Simulation summary

NbRhCo4 in F-43m
functional: r²SCAN
mass density: 9.643 g/cm³
mean nearest-neighbour distance: 2.494 Å
lattice parameter a: 6.674 Å
mean bond length between the Rh site and its 16 nearest neighbours: 2.797 Å

YSc3Ga2N6 in P2/m
functional: HSE06
mass density: 5.473 g/cm³
mean nearest-neighbour distance: 2.207 Å
lattice parameter a: 5.538 Å
lattice parameter b: 3.171 Å
unit-cell edge length c: 7.727 Å
∠(a, c) of the conventional cell: 90.44 deg

LiGaSbH in P3m1
functional: r²SCAN
mass density: 4.217 g/cm³
mean nearest-neighbour distance: 2.086 Å
lattice parameter a: 4.179 Å
unit-cell edge length c: 5.192 Å
mean bond length between the Li site and its 3 nearest neighbours: 2.472 Å

Cd4S2SeTe in P-4m2
functional: r²SCAN
mass density: 5.243 g/cm³
mean nearest-neighbour distance: 2.611 Å
lattice parameter a: 4.336 Å
unit-cell edge length c: 12.14 Å
mean bond length between the Cd site and its 4 nearest neighbours: 2.649 Å

Hf2CuGa in Amm2
functional: r²SCAN
mass density: 11.52 g/cm³
mean nearest-neighbour distance: 2.632 Å
lattice parameter a: 4.013 Å
lattice parameter b: 3.372 Å
unit-cell edge length c: 10.45 Å
mean bond length between the Cu site and its 9 nearest neighbours: 2.749 Å

SrN3I in P2_1/m
functional: r²SCAN
mass density: 4.125 g/cm³
mean nearest-neighbour distance: 1.904 Å
lattice parameter a: 5.722 Å
lattice parameter b: 4.500 Å
unit-cell edge length c: 8.160 Å
∠(a, c) of the conventional cell: 100.6 deg

ErPtP in F-43m
functional: GGA-PBEsol
mass density: 10.95 g/cm³
mean nearest-neighbour distance: 2.686 Å
lattice parameter a: 6.202 Å
mean bond length between the P site and its 4 nearest neighbours: 2.686 Å

Ti4MoIr3 in P4/mmm
functional: GGA-PBEsol
mass density: 12.15 g/cm³
mean nearest-neighbour distance: 2.653 Å
lattice parameter a: 3.113 Å
unit-cell edge length c: 12.18 Å
mean bond length between the Ir site and its 8 nearest neighbours: 2.684 Å

CsVS2 in C2/c
functional: r²SCAN
mass density: 3.232 g/cm³
mean nearest-neighbour distance: 2.631 Å
lattice parameter a: 7.598 Å
lattice parameter b: 12.38 Å
unit-cell edge length c: 5.847 Å
∠(a, c) of the conventional cell: 112.1 deg

SrCaHgGe in I-4m2
functional: r²SCAN
mass density: 6.052 g/cm³
mean nearest-neighbour distance: 3.294 Å
average distance between Sr and its 8 nearest neighbours: 3.294 Å
average distance between Ca and its 8 nearest neighbours: 3.294 Å

Ag2MnSnSe4 in I-42m
functional: r²SCAN
mass density: 5.412 g/cm³
mean nearest-neighbour distance: 2.578 Å
lattice parameter a: 5.898 Å
unit-cell edge length c: 12.44 Å
mean bond length between the Mn site and its 4 nearest neighbours: 2.555 Å

TiCoRuCu in F-43m
functional: r²SCAN
mass density: 8.750 g/cm³
mean nearest-neighbour distance: 2.558 Å
lattice parameter a: 5.906 Å
mean bond length between the Ru site and its 8 nearest neighbours: 2.558 Å

GaSiSb in P-3m1
functional: r²SCAN
mass density: 4.719 g/cm³
mean nearest-neighbour distance: 2.507 Å
lattice parameter a: 4.160 Å
unit-cell edge length c: 10.31 Å
mean bond length between the Si site and its 4 nearest neighbours: 2.517 Å

Al6NP5 in P3m1
functional: r²SCAN
mass density: 2.438 g/cm³
mean nearest-neighbour distance: 2.247 Å
lattice parameter a: 3.755 Å
unit-cell edge length c: 18.45 Å
mean first-shell distance ⟨R⟩ for the Al site: 2.300 Å

ordered Cd0.75Hg0.25Se in R3m
functional: r²SCAN
mass density: 6.106 g/cm³
mean nearest-neighbour distance: 2.659 Å
lattice parameter a: 4.348 Å
unit-cell edge length c: 42.53 Å
mean bond length between the Se site and its 4 nearest neighbours: 2.661 Å

Hf6Se5S in P-62m
functional: r²SCAN
mass density: 11.00 g/cm³
mean nearest-neighbour distance: 2.675 Å
lattice parameter a: 5.947 Å
unit-cell edge length c: 7.379 Å
average distance between Se and its 6 nearest neighbours: 2.721 Å
average distance between S and its 6 nearest neighbours: 2.648 Å

Sc2AgGa3 in P3m1
functional: r²SCAN
mass density: 6.131 g/cm³
mean nearest-neighbour distance: 2.669 Å
lattice parameter a: 4.337 Å
unit-cell edge length c: 6.767 Å
mean bond length between the Ag site and its 10 nearest neighbours: 2.845 Å

GaAl2N3 in Imm2
functional: r²SCAN
mass density: 4.272 g/cm³
mean nearest-neighbour distance: 1.897 Å
lattice parameter a: 3.121 Å
lattice parameter b: 9.361 Å
unit-cell edge length c: 4.409 Å
mean bond length between the N site and its 4 nearest neighbours: 1.911 Å

MgHf2Sn in P4/mmm
functional: r²SCAN
mass density: 9.822 g/cm³
mean nearest-neighbour distance: 3.063 Å
lattice parameter a: 4.332 Å
unit-cell edge length c: 4.504 Å
mean bond length between the Hf site and its 12 nearest neighbours: 3.104 Å

Na3VH6 in R-3
functional: r²SCAN
mass density: 1.784 g/cm³
mean nearest-neighbour distance: 1.931 Å
lattice parameter a: 5.528 Å
unit-cell edge length c: 13.29 Å
mean bond length between the V site and its 6 nearest neighbours: 1.780 Å

LiCl3 in R-3m
functional: HSE06
mass density: 2.017 g/cm³
mean nearest-neighbour distance: 2.342 Å
lattice parameter a: 3.903 Å
mean bond length between the Li site and its 6 nearest neighbours: 2.589 Å

CuAgHgSiTe4 in I-4
functional: HSE06
mass density: 6.331 g/cm³
mean nearest-neighbour distance: 2.616 Å
lattice parameter a: 6.255 Å
unit-cell edge length c: 12.21 Å
average distance between Cu and its 4 nearest neighbours: 2.593 Å
average distance between Ag and its 4 nearest neighbours: 2.772 Å

Hf2TiS6 in R-3
functional: r2SCAN+D3(BJ)
mass density: 5.181 g/cm³
mean nearest-neighbour distance: 2.464 Å
lattice parameter a: 6.165 Å
unit-cell edge length c: 17.44 Å
average distance between S and its 3 nearest neighbours: 2.501 Å

Cd2Al in Cmmm
functional: r²SCAN
mass density: 6.892 g/cm³
mean nearest-neighbour distance: 2.998 Å
lattice parameter a: 4.291 Å
lattice parameter b: 12.97 Å
unit-cell edge length c: 4.360 Å
mean bond length between the Cd site and its 12 nearest neighbours: 3.064 Å